Simulation summary

crystal	system	method	remark	result
clean (100)-oriented TiN surface	reaction [C2H5O]* + Mo(PhEt)2 → [C2H5O]Mo(PhEt)* + PhEt (Mo(PhEt)2 = bis(ethylbenzene)molybdenum) at a full inhibitor layer of ethanol (bound by EtOH → C2H5O* + ½ H2; 6.7 per nm²), surface cell area 1.78 nm²	rev-vdW-DF2//r2SCAN+rVV10	not checked against measurements; from a constrained structure, not a true saddle; its electronic state is in doubt	activation energy Ea referenced to the adsorbed state 3.68 eV
Mo(110) with a terrace F density of 0.9 per nm²	etch step *MoO2F + *F → MoO2F2(g) (the Mo is an adatom, and takes F from the terrace), 1.12 nm² supercell	RPBE//r2SCAN+rVV10	not checked against measurements	activation energy barrier 0.62 eV; reverse activation barrier relative to the adsorbed products 0.13 eV; effective activation energy Ea,eff (largest uphill climb from any state to a later one, desorption included) 2.59 eV
hydroxyl-terminated α-Al2O3(0001), 15.3 bridging OH per nm²	reaction O-H* + O-SiCl3* → (O)2SiCl2* + HCl (later ligand exchange; following O-H* + SiCl4 → O-SiCl3* + HCl; the grafted Si is bonded to one O of the surface), 1.37 nm² supercell	RPBE//r2SCAN+rVV10	r2SCAN+rVV10 missed its lab check on barriers	barrier height 0.88 eV; Ea,rev (from adsorbed products) 0.45 eV; maximum uphill energy along the full pathway through desorption, from any state to any later one 0.88 eV
amorphous SiO2 with 4.1 OH/nm²	reaction O-H* + O-HfBr3* → (O)2HfBr2* + HBr (later ligand exchange; following O-H* + HfBr4 → O-HfBr3* + HBr; the grafted Hf is bonded to one O and one OH of the surface), 1.45 nm² supercell	r2SCAN+rVV10	this method missed its lab check on barriers; one patch of a glass that a learned potential made	barrier height 0.67 eV; Ea,rev (from adsorbed products) 0.21 eV; maximum uphill energy along the full pathway through desorption, from any state to any later one 0.90 eV
clean Ge(001)-2×1, with its top layer of Si	reaction SiH2Cl2(g) → SiHCl2* + H* (dissociative adsorption) at the two atoms of one dimer (bare Si and bare Si), 2.56 nm² cell	rev-vdW-DF2//r2SCAN+rVV10	r2SCAN+rVV10 missed its lab check on barriers	Ea (relative to the adsorbed state) 0.22 eV; ΔETS with reactants at infinite separation as reference -0.13 eV; barrier for the reverse reaction 1.97 eV; maximum uphill energy along the reaction pathway, from any state to any later one 0.22 eV
clean Si(001)-2×1	reaction BH3(g) → BH2* + H* (dissociative adsorption) at neighbouring atoms of two dimers in one row (bare Si and bare Si), 2.36 nm² cell	r2SCAN+rVV10	this method missed its lab check on barriers; a higher saddle may lie on the way; the path was followed in a higher electronic state; the saddle covers only a later part of the step	Ea (relative to the adsorbed state) 0.80 eV; ΔETS with reactants at infinite separation as reference -1.39 eV; barrier for the reverse reaction 0.67 eV
F/NH-terminated amorphous Si3N4 (4.3 F nm⁻², 4.3 NH nm⁻²)	reaction F* + MoCl5 → Cl* + MoFCl4, surface cell area 1.16 nm²	rev-vdW-DF2//r2SCAN+rVV10	r2SCAN+rVV10 missed its lab check on barriers; a lower path may exist; its edge-sharing tetrahedra may be unusually reactive; one patch of a glass that a learned potential made; the slab has a lower form	activation energy Ea referenced to the adsorbed state 1.39 eV; ΔE‡ relative to the separated reactants 0.57 eV
otherwise H-saturated 4H-SiC(000-1)	reaction SiH2Cl2(g) → SiHCl2* + H* (dissociative adsorption) at two neighbouring top atoms (bare C and bare C), 0.98 nm² supercell	RPBE//r2SCAN+rVV10	r2SCAN+rVV10 missed its lab check on barriers; a spin crossing wasn't calculated; its electronic state is in doubt	Ea (relative to the adsorbed state) 0.08 eV; ΔETS with reactants at infinite separation as reference 0.25 eV; barrier for the reverse reaction 3.74 eV; maximum uphill energy along the reaction pathway, from any state to any later one 0.25 eV